We ran PBEsol on the (101) surface of CdCoOS in P4/nmm (film 10.2 angstroms in thickness) and found that its near-Fermi-level density of states (DOS, window half-width ≈ 0.2 eV) is 0.437 states/eV per atom, its spin polarization near the Fermi level is -90.38 % and its largest local spin magnetic moment μ_spin is 2.461 μ_B.

When the (010) surface of Ta3Nb2VC6 in C2/m (film 14.0 angstroms in thickness) is calculated with PBEsol, the near-Fermi-level density of states (DOS, window half-width ≈ 0.2 eV) is 0.484 states/eV per atom.

When the (010) surface of NiAu5Cu6 in Cmmm (film 11.7 angstroms in thickness) is calculated with r2SCAN+rVV10 (remark: doubtful), the near-Fermi-level density of states (DOS, window half-width ≈ 0.2 eV) is 0.272 states/eV per atom.

When LaAgAl4Ge2 in R-3m is calculated with mBEEF, the near-Fermi-level density of states (DOS, window half-width ≈ 0.2 eV) is 0.221 states/eV per atom.

We ran r2SCAN+rVV10 on the (110) surface of ScZrRu2 in Fm-3m (9.0 Å film) and found that its near-Fermi-level density of states (DOS, window half-width ≈ 0.2 eV) is 0.852 states/eV per atom.

When the (100) surface of CaPd4Bi2 in P42/mnm (film 8.0 angstroms in thickness) is calculated with r2SCAN, the near-Fermi-level density of states (DOS, window half-width ≈ 0.2 eV) is 0.475 states/eV per atom.

We ran r2SCAN on the (101) surface of Hf4MoPd in P4/mmm (film 9.4 angstroms in thickness) and found that its near-Fermi-level density of states (DOS, window half-width ≈ 0.2 eV) is 1.200 states/eV per atom.

When a two-dimensional structure of V3S2 in I4/mmm (2 layers thick) is calculated with rev-vdW-DF2, the near-Fermi-level density of states (DOS, window half-width ≈ 0.2 eV) is 0.632 states/eV per atom.

We ran PBEsol on Cu2P in Fm-3m and found that its near-Fermi-level density of states (DOS, window half-width ≈ 0.2 eV) is 0.386 states/eV per atom, its average electron speed at the Fermi level is 7.866 10⁵ m/s, its shear modulus (VRH average) is 50.44 GPa, its modulus of elasticity (Hill average) is 134.8 GPa, its elastic stiffness coefficient c11 is 190.3 GPa and its elastic stiffness coefficient c12 is 110.9 GPa.

When the (110) surface of WIr2Ga in P4/mmm (film 6.0 angstroms in thickness) is calculated with HSEsol+SOC, the near-Fermi-level density of states (DOS, window half-width ≈ 0.2 eV) is 0.545 states/eV per atom.

We ran r2SCAN+rVV10 on a two-dimensional structure of WSeTe in C2/m (4 layers thick) and found that its near-Fermi-level density of states (DOS, window half-width ≈ 0.2 eV) is 0.232 states/eV per atom.

We ran OFR2 on the (100) surface of Au2Ag in Cmcm (10.2 Å film) and found that its near-Fermi-level density of states (DOS, window half-width ≈ 0.2 eV) is 0.283 states/eV per atom.